Computed values

Q: What does r2SCAN+rVV10 give for PbLuO2F (P21/c)?
A: The energy of formation is -3.01 eV/atom.

Task: estimate the r2SCAN result for LiOH·2H2O (P1).
Answer: energy of formation -1.22 eV/atom